Computed values

We ran PBE on barium tin hafnium oxide (BaSnHf2O6) [P4/mmm] and found that its me* is 0.62 m_0. We ran WC on Zn4S3Se [P3m1] (+1.5% isotropic strain within the (0001) plane) and found that its strain energy Es is 3.585 meV atom⁻¹ and its average of the two in-plane principal stresses (tension taken as positive) is 2.169 GPa. When Mg2CdZnO4 [P3m1] (at 6 GPa) is calculated with PBE+U (remark: doubtful), the mean high-frequency relative permittivity is 4.048. We ran PBE on barium calcium titanium oxide (BaCaTi2O6) [Amm2] and found that its mean high-frequency relative permittivity is 5.702 and its n∞ (orientational average) is 2.388. When LaAl2Ge2 [P-3m1] is calculated with WC, the near-Fermi-level density of states (DOS, window half-width ≈ 0.2 eV) is 0.370 states/eV per atom. We ran CHGNet 0.3.0 (machine-learned potential) on K3Cl2Br [P-3m1] and found that its V/N is 29 Å³ per atom. When HfZrSe4 [I-4m2] is calculated with PBEsol, the mass per unit volume is 6.406 g/cm3, the mean NN distance is 2.631 angstrom, the lattice constant a is 5.271 angstrom, the unit-cell parameter c is 10.93 angstrom and the avg. NN distance at the Se site (3 neighbors) is 2.639 angstrom. We ran PBE+D3(BJ) on Hf2Zr2Se5Te3 [Pm] (+1.2% isotropic strain within the (100) plane) and found that its near-Fermi-level density of states (DOS, window half-width ≈ 0.4 eV) is 0.216 states/eV per atom, its strain energy Es is 1.640 meV atom⁻¹ and its average of the two in-plane principal stresses (tension taken as positive) is 0.871 GPa. We ran SevenNet-0 (machine-learned potential) on Sc2PbTiO6 [P4/mmm] and found that its lowest optical phonon frequency at Γ (imaginary shown as negative) is -412.2 cm-1. When cadmium manganese telluride (CdMnTe2) [Cm] (+1.5% biaxial strain in (001), no Poisson relaxation) is calculated with PBE (remark: doubtful), the harmonic mean of the directional hole effective masses is 0.317 m_0. We ran PBEsol on calcium indium vanadium oxide (Ca2InVO6) [P4/mmm] and found that its computed band-gap energy is 0.0 eV. When GaAl2N3 [Cm] (+1% uniaxial strain along [100]) is calculated with PBE, the lattice constant a is 11.69 angstrom, the b-axis lattice constant is 3.151 angstrom, the unit-cell parameter c is 7.459 angstrom, the mass per unit volume is 4.145 g/cm3, the mean NN distance is 1.916 angstrom and the shortest Al–neighbor distance in the first coordination shell is 1.900 angstrom.